PdCl$_{2}$ (space group Pnnm) / PBEsol / energy of formation -0.49 eV per atom [experimental value: formation enthalpy = -189.9 kJ/mol (298 K)]